crystal & symmetry & case & functional & remark & result \\
\hline
Cs$_{2}$FeNiC$_{6}$N$_{6}$ & Fm-3m & neutral v$_{\mathrm{N}}$ center, calculated in a cell of 32 atoms & r2SCAN+rVV10 & - & net spin moment of the cell 3 μB; largest spin moment on one atom 1.700 μB \\
Y3NiZn2Al3 & P-62m & neutral Y vacancy, 27-atom cell & r²SCAN & - & density of states within about 0.4 eV of the Fermi level 0.626 states/eV per atom \\
SrCa$_{2}$Zn$_{2}$ & P4/mbm & Cd$_{\mathrm{Ca}}$ center, doped with 25% cadmium & revTPSS & - & density of states within about 0.4 eV of the Fermi level 0.699 states/eV per atom \\
Ge$_{14}$Sb$_{2}$Se$_{19}$ & P1 & middle pair & PET-OMat-S (machine-learned potential) & doubtful: it includes the strain energy of another functional's geometry & interaction energy of the pair (negative for attraction) 0.188 eV \\
MnB$_{2}$SnO$_{6}$ & R-3 & Ga$_{\mathrm{B}}$ center, on 1 of 8 sublattice sites & LDA & - & calculated widest gap near the Fermi level 0.942 eV; calculated gap between filled and empty levels 0.942 eV \\
LaTiGe(100) surface & P4/nmm & 8.2 Å thick film & HSE12s & doubtful: it includes the strain energy of another functional's geometry & surface energy 1.23 J/m² \\
ordered Mg$_{0.2}$Cd$_{0.4}$Hg$_{0.4}$S & I-4m2 & - & GGA-PBEsol & - & elastic constant C13 53.42 GPa; elastic constant C33 69.31 GPa; elastic constant C44 24.96 GPa; Poisson's ratio (Hill average) 0.371; longitudinal speed of sound in a polycrystal 3.872 km/s; transverse speed of sound in a polycrystal 1.751 km/s \\
Li$_{2}$O(001) surface & P4$_{2}$/mnm & 4.6 Å thick film & HSE & - & electron affinity 1.71 eV \\
LaYMg$_{6}$ & P4/mmm & - & r²SCAN & - & bulk modulus 40 GPa \\
ordered In$_{0.875}$Ga$_{0.125}$P$_{0.625}$As$_{0.375}$ & P3m1 & - & M05 & - & calculated widest gap near the Fermi level 1.697 eV; calculated gap between filled and empty levels 1.697 eV \\
CdHgZnS$_{3}$ & P2$_{1}$ & - & GGA-PBEsol & - & bulk modulus 66 GPa \\
ZrCoSi & Pnma & (001) surface, 14.1 Å film & r2SCAN+SOC & doubtful: it includes the strain energy of another functional's geometry & surface energy 2.68 J/m² \\